Calculated properties

| Compound | Space group | Case | Theory | Remark | Result |
|---|---|---|---|---|---|
| Ag4Al3 | R-3m | (11-20) surface, 7.2 Å film | r2SCAN+rVV10 | - | vacuum work function 4.18 eV |
| Pd7Ru | Fm-3m | Mn_{Ru} defect, 1 out of 4 | HSE06 | doubtful | net spin magnetic moment per cell 15.34 μB |
| Mg2GaGe | P21/m | (010) surface, 7.9 Å film | PET-MAD-S 1.6 (machine-learned potential) | - | E_surf 0.81 J m⁻² |
| Nb5O8Sr | P4/m | - | HSE06 | - | density of states within about 0.4 eV of the Fermi energy 0.123 states/eV per atom |
| HRbS(11-20) surface | R3m | slab thickness = 12.9 Å | MVS | - | EA 0.89 eV |
| Y3Au2Al7 | R-3m | - | HSE03 | - | density of states within about 0.4 eV of the Fermi energy 0.316 states/eV per atom |
| Mo2SSeTe2 | - | neutral Va_{Mo} defect (next to 1 S, 2 Se and 3 Te) in a sheet, 36 atoms per supercell, pure elements as reference | LDA | doubtful: it includes the strain energy of another functional's geometry | formation enthalpy 4.76 eV |
| Mn2B | I4/mcm | Co substituting for Mn, 1 in 16 | HISS | - | density of states within about 0.4 eV of the Fermi energy 0.284 states/eV per atom; degree of spin polarisation around E_F 8.06 %; largest atomic spin magnetic moment 3.170 μB |